DFT results

Compound; Space group; Functional; Result
Ca-Mn-Ni compound Ca₃Mn₂Ni₇; R3̄m; r2SCAN meta-GGA; "highest magnetic moment on any atom 3.61 μB; Js 0.65 T; magnitude of the spin polarization at the Fermi level 43 %; energetic preference for ferromagnetism over the lowest-lying alternative ordering 13 meV per magnetic atom"
cesium lithium fluoride CsLi₂F₃; Cmc2₁; r2SCAN meta-GGA; formation energy from the elements -3.04 eV atom⁻¹
calcium hexafluorozirconate (CaZrF₆); Ia3̄; r2SCAN0; formation energy from the elements -4.19 eV atom⁻¹
sodium orthoniobate (Na₃NbO₄); Fmm2; HSE06 hybrid DFT; calculated lowest direct bandgap 5.81 eV
molybdenum aluminum silicide MoAlSi; Fdd2; r2SCAN meta-GGA; "crystal density 5.90 g cm⁻³; energy above the convex hull of competing phases 27 meV per atom; N(EF) 0.54 per eV per atom"
potassium iron fluoride KFe₂F₆; Imm2; r2SCAN+U; "crystal density 3.43 g cm⁻³; energy above the convex hull of competing phases 13 meV per atom"
TiBC; Cmcm; a learned potential, which relaxed it where DFT didn't; "MLIP equilibrium volume V0 8.97 Å^3/atom; MLIP formation energy of the MLIP-relaxed structure -0.543 eV atom⁻¹; MLIP E_hull (MLIP-relaxed structure) 285 meV per atom"
CsAlSeI₂; Immm; DFT (PBE); volume per atom 46.7 Å^3/atom